First-principles data

LDA predicts that AuCu3-type ScGa3 has a min. optical phonon freq. at Γ (imag. as negative) of 138.4 cm-1.

SevenNet-0+D3(BJ) (machine-learned potential) predicts that W2SSeTe2 (#156) ((0001)-plane biaxial strain: -3%) has a min. optical phonon freq. at Γ (imag. as negative) of 15.32 cm-1.

LDA gives rhombohedral molybdenum disulfide (sheared by +1.5% between the [0001] and [11-20] axes) a min. optical phonon freq. at Γ (imag. as negative) of 291.5 cm-1.

PBE predicts that ordered Mg0.5Zn0.5O (#31) ((001)-plane biaxial strain: -0.8%) has a min. optical phonon freq. at Γ (imag. as negative) of 108.5 cm-1, an ε_∞ (isotropic average) of 3.722 and a zero-frequency electronic refractive index (directional average) of 1.929.

PBE gives Sc2InN3 (#71) a min. optical phonon freq. at Γ (imag. as negative) of 129.3 cm-1 and an ε_∞ (isotropic average) of 9.550.

PET-OMat-S (machine-learned potential) gives TaTi3Si4 (#47) a min. optical phonon freq. at Γ (imag. as negative) of -25.15 cm-1.

PET-OMat-S (machine-learned potential) gives Ti2Mo2VN5 (I4mm) a min. optical phonon freq. at Γ (imag. as negative) of -117.9 cm-1.

PBEsol predicts that ordered Ga0.5Al0.5As (#160) has a min. optical phonon freq. at Γ (imag. as negative) of 53.62 cm-1.